{"formula": "TiN", "sg": "Fm-3m", "case": "in shear on (001) along [100], other stresses relaxed", "xc": "r²SCAN", "lowest phonon frequency at 24.5% shear strain (small-supercell wavevectors, translational modes excluded, negative if imaginary) [THz]": 2.52}
{"formula": "clean Ru(0001)", "case": "reaction Hf(OtBu)4 → C16H35HfO4* + H* (by C-H scission; Hf(OtBu)4 = tetrakis(tert-butoxo)hafnium) at a full inhibitor layer of butanal (bound by butanal → C4H7O* + ½ H2; 3.8 per nm²), at a gas pressure of 10 Pa, in a 1.57 nm² simulation cell", "xc": "transition-state theory on rev-vdW-DF2//r2SCAN+rVV10", "remark": "not checked against measurements; the inhibitors move aside, over an unknown barrier; with estimated vibrations", "Arrhenius activation energy for reaction from the adsorbed state (250 °C) [eV]": 1.63, "log10[k(250 °C)/s⁻¹] for the adsorbed precursor state reacting": -4.4, "log10 of the rate constant of the reverse reaction in s⁻¹ at 250 °C": 12.3, "decadic logarithm of the reaction probability per incident molecule at 250 °C": -17.6}
{"formula": "hydrogen interstitial (H_i) in amorphous In-Zn oxide with In:Zn = 1:2", "case": "sample #1, 156 atoms", "xc": "r²SCAN", "remark": "a learned potential made the glass; not checked against measurements", "average relative energy across all O sites, with the most stable configuration found as zero, charge +1 [eV]": 0.75, "standard deviation of the O-site energies, all sites, +1 charge state [eV]": 0.31}
{"formula": "antipolar Pbca phase of Hf0.5Zr0.5O2 with Cd substituted on 6.25% of the cation sites and 3.12% of the O sites vacant for charge compensation", "case": "no applied stress, one SQS realization with cell contents Hf15Zr15Cd2O62", "xc": "GGA-PBEsol", "remark": "not checked against measurements", "ΔE vs. Pca2_1 [meV per formula unit]": -16.7}
{"formula": "orthorhombic tungsten aluminum boride (WAlB)", "sg": "No. 63", "case": "r²SCAN meta-GGA geometry, axes labelled b, a, c from longest to shortest", "xc": "LAK + Boltzmann transport with a constant relaxation time", "remark": "the same calculation in r2SCAN missed its lab check on Hall coefficients for a constant mean free path; a component's sign depends on the scattering that is assumed; so anisotropic that a polycrystal's value can lie far from the mean", "ordinary Hall coefficient R0 at 295 K in a weak field parallel to a (negative for electron-like carriers) [×10⁻¹⁰ m³/C]": -9.70, "ordinary low-field Hall coefficient RH for B ∥ b at 295 K (negative for electrons) [×10⁻¹⁰ m³/C]": -2.46, "weak-field ordinary Hall constant at 295 K for a c-axis field (positive if hole-like) [×10⁻¹⁰ m³/C]": -6.46, "ordinary ⟨RH⟩ (295 K, B → 0, orientation average) [×10⁻¹⁰ m³/C]": -6.20}
{"formula": "one Au atom on free-standing pristine monolayer 1H-MoS2, at 6% biaxial tension", "case": "where it lands, in a periodic sheet of 81 atoms", "xc": "r2SCAN+rVV10", "remark": "the spin state depends on the k-mesh", "absolute HOMO level on the vacuum scale, atom side [eV]": -5.16, "LUMO energy relative to the vacuum level on the atom's side [eV]": -5.08}
{"formula": "clean W(110)", "case": "reaction SiH2(NEt2)2 → SiH(NEt2)2* + H* (SiH2(NEt2)2 = bis(diethylamino)silane) at a full inhibitor layer of (dimethylamino)trimethylsilane (bound by SiMe3(NMe2) → SiC5H14N* + ½ H2; 2.0 per nm²), at a gas pressure of 10 Pa, in a 1.48 nm² simulation cell", "xc": "transition-state theory on r2SCAN+rVV10", "remark": "not checked against measurements; from a constrained structure, not a true saddle; the inhibitors move aside, over an unknown barrier; the top may be a constrained point on the way into the layer; with estimated vibrations", "log10 of the attempt frequency for reaction from the adsorbed state in s⁻¹ at 250 °C": 12.1, "log10[k(250 °C)/s⁻¹] for the adsorbed precursor state reacting": 6.0}
{"formula": "C2/m β-Ga2O3 with 5.56% F-for-O substitution (3.2×10²¹ dopants per cm³)", "case": "neutral dopant in a periodic supercell, site coordinated by 3 Ga (1 tetrahedral), undoped r2SCAN lattice parameters, Cs site symmetry, without SOC", "xc": "LAK on r2SCAN geometries", "remark": "not checked against measurements; another form is close in energy, and other methods may prefer it", "impurity potential seen by electrons 1.74 eV from EC at a crystal momentum transfer of 0.87 Å⁻¹ (rms matrix element × V_cell) [eV Å³]": 44}